Formula	Symmetry	Case	Theory	Remark	γ_surf [J/m^2]	expt.
alpha-Nb₂C (100)	#62	16.3 Å thin film	r²SCAN	-	3.28	-
orthorhombic ScTiN₂ (010)	#59	8.8 Å thin film	AM05	doubtful: it includes the strain energy of another functional's geometry	1.25	-
orthorhombic HgZn₂SeTe₂ (100)	#44	4.3 Å thin film	PET-MAD-S 1.6 (machine-learned potential)	-	0.25	-
tetragonal CsRb₄Ca₂As₃ (100)	#139	5.5 Å thin film	PBE	-	0.19	-
rutile-type MgH₂ (100)	-	13.5 Å thin film	PET-MAD-S 1.6+D3(BJ) (machine-learned potential)	-	0.81	-
pyrite-type CuSe₂ (001)	-	6.1 Å thin film	PBE	doubtful: it includes the strain energy of another functional's geometry	0.09	-
CrTiHfN3	I4mm	(110) surface, 6.5 Å film	PBEsol	-	1.37	-
halite (NaCl)	-	(110) slab, 5.9 Å thin film	WC	doubtful: it includes the strain energy of another functional's geometry	0.40	NaCl (Fm-3m): surface energy = 0.3 J/m² (single crystal)
orthorhombic TiO₂ (001)	#62	9.0 Å thin film	TPSS	doubtful: it includes the strain energy of another functional's geometry	0.68	TiO2 (rutile, P42/mnm): mean surface energy = 2.2 J/m² (anhydrous surface)
dhcp Pd (0001)	#194	4.5 Å thin film	MEAM (force field)	-	1.41	Pd (fcc, Fm-3m): mean surface energy = 2.1 J/m²
rhombohedral Cd₅S₃Se₂ (112̄0)	#160	8.5 Å thin film	Stillinger-Weber (force field)	-	0.85	-
A-type Lu2O3	P-3m1	(0001) surface, 11.5 Å film	MACE-MPA-0 (machine-learned potential)	-	0.70	-